Simulation summary

DFT-r2SCAN gives CaAg5 (F-43m) an average volume per atom of 19.9 Å³/atom.
PET-OMat-S (machine-learned potential) predicts that ZnBeS$_{2}$ (P$\bar{4}$m2, No. 115) (uniaxial [001] strain of -1.5%) has an average volume per atom of 17.1 Å³/atom.
TM predicts that IrCsSe$_{2}$ (R3m, No. 160) has an average volume per atom of 25.1 Å³/atom.
DFT-r2SCAN predicts that AuLaOS (Cmme, No. 67) has an average volume per atom of 19.5 Å³/atom.
DFT (LDA) gives TiZr$_{2}$S$_{3}$H$_{3}$Br$_{3}$ (Cm, No. 8) an average volume per atom of 16.1 Å³/atom.
DFT-PBEsol gives RuLaAs$_{2}$ (R$\bar{3}$m, No. 166) an average volume per atom of 19.6 Å³/atom.
DFT-r2SCAN predicts that Lu$_{2}$OSeF$_{2}$ (R$\bar{3}$m, No. 166) ((11$\bar{2}$0)-plane biaxial strain: +2%) has an average volume per atom of 15.1 Å³/atom.
B1WC gives Bi$_{2}$Sn$_{2}$Te$_{5}$ (Cm, No. 8) an average volume per atom of 33.5 Å³/atom.
rev-vdW-DF2 gives Zn$_{2}$RuLu (I4/mmm, No. 139) an average volume per atom of 16.1 Å³/atom.
DFT-r2SCAN predicts that Mo$_{2}$ZrC$_{2}$ (Immm, No. 71) has an average volume per atom of 13.4 Å³/atom.
HISS predicts that InIr$_{2}$Zr (I4/mmm, No. 139) has an average volume per atom of 16.8 Å³/atom.
DFT (LDA) gives AlTa$_{3}$B$_{8}$ (P6/mmm, No. 191) an average volume per atom of 8.8 Å³/atom.
DFT-r2SCAN gives SrCl$_{4}$ (P$\bar{1}$, No. 2) an average volume per atom of 29.6 Å³/atom.
DFT-PBEsol predicts that NaLiNb2O4 (P-3m1) (1 + 1 superlattice) has an average volume per atom of 10.1 Å³/atom.
HISS gives KYSTe (R3m) an average volume per atom of 30.3 Å³/atom.
DFT-PBEsol predicts that PbGe2Si5 (I-42m) has an average volume per atom of 22.6 Å³/atom.